DFT results

Calculations on a surface Mo atom (bonded to 10 Mo, and to C of the adsorbate; level with the adsorbate-free surface's top heavy atom; one of 3 alike) beside the adsorbed product of the step ZnEt* → Zn* + Et* (earlier: ZnEt2 dissociates at its bond to Et) on clean (110) surface of molybdenum (surface coverage 0.89 nm⁻²) with PBEsol ΔSCF on r²SCAN+rVV10 geometries (remark: its lab check passed, but had no case like this; the product may have lower forms) yield a core-level Mo 3d5/2 binding energy (from the Fermi level, calibrated to one measured line) of 227.73 eV and a core-level Mo 3d5/2 binding-energy shift (relative to the substrate's own line) of -0.16 eV.